Computed values

[HSE06+D3] Sb₂Se₂Te (R3̄m), at 0.5 GPa: calculated direct gap Eg,dir = 0.781 eV
[r²SCAN+D3(BJ)] Ga4S4TeSe (Cm), on the lattice of Al4S4TeSe: calculated direct gap Eg,dir = 0.670 eV
[HSE] Rb2CdGeTe4 (I-42m): calculated direct gap Eg,dir = 1.732 eV
[DFT-LDA] NbO₅Ta (Pm), +2.4% biaxial strain in the (001) plane: calculated direct gap Eg,dir = 1.901 eV